DFT results

Calculations on CdZnSiGeAs$_4$ (I$\bar{4}$) with PET-MAD-S 1.6+D3(BJ) (machine-learned potential) yield an E$_{form}$ of -0.2 eV per atom.